Calculated properties

According to PBEsol+D3(BJ), rock-salt potassium iodide (uniaxial strain ε = -1.5% along [110]) has a static dielectric constant of 4.9. When unstrained KI (Fm-3m) is measured, the static permittivity is 5.1 (table mostly at 300 K).